First-principles data

| formula | space group | system | measured | theory | remark | result |
|---|---|---|---|---|---|---|
| orthorhombic Ho₃AlC₃ | Pmma, #51 | (2 0 1) facet | - | r²SCAN | - | E_surf 1.62 J/m² |
| orthorhombic ZnSn₂O₅ | Cmcm, #63 | - | - | HSE | - | calculated band-gap energy 2.74 eV |
| Tl2BiSbTe4 | P2/m | - | - | r2SCAN+rVV10 | - | shear modulus 21 GPa; Young modulus 53 GPa |
| tetragonal ScMo₂O₆ | P4₂/mnm, #136 | no spin | - | r²SCAN | - | mass per unit volume 5.45 g cm⁻³; E_coh 6.10 eV/atom; DOS at EF 0.286 per eV per atom |
| tetragonal Al₂SiTe | I-42d, #122 | - | - | HSE06, with r2SCAN's spin-orbit correction | - | calculated absorber band gap in the cell 1.47 eV |
| orthorhombic FeOCl | Pmmn, #59 | transition: Néel | - | HSE06 fit to orders | - | MFA antiferromagnetic ordering temperature T_N by total-energy mapping with the HSE06 hybrid functional 372 K; HSE06 Weiss constant from a fit to ordered spin states -414 K |
| Fe2GaSi | Fm-3m | - | - | r²SCAN | the magnetic order is undecided | highest magnetic moment on any atom 0.84 Bohr magnetons; saturation magnetisation μ_0M_s 0.00 T; absolute value of the spin polarization at EF 0.00 %; energetic preference for ferromagnetism over the lowest-lying alternative ordering -4 meV per magnetic atom |
| rocksalt MgTe | - | - | MgTe (phase not stated): cohesive energy 2.96 eV per atom (heats of formation); MgTe (wurtzite, P63mc): density 3.85 g/cm³ | r²SCAN | - | mass per unit volume 4.79 g cm⁻³; E_coh 2.98 eV/atom |
| Be2GeSiP4 | I-4 | (102) surface | - | r²SCAN | - | E_surf 1.22 J/m² |
| tetragonal CuAl₃P₂Se₂ | P-4m2, #115 | - | - | r2SCAN+rVV10 | - | shear modulus 39 GPa; Young modulus 101 GPa |
| tetragonal Ca₄SbAsO | I4mm, #107 | - | - | HSE | - | calculated lowest direct bandgap 2.02 eV |
| tetragonal Cs₂MoCl₆ | I4/mmm, #139 | - | - | r²SCAN | - | calculated band-gap energy 0.35 eV |